Calculated properties

According to CCSD(T)//ωB97X-D3(BJ), gaseous SbI2 (name: antimony diiodide) (remark: not checked against measurements; a ground state's spin is unsure) has an adiabatic electron affinity of 2.12 eV.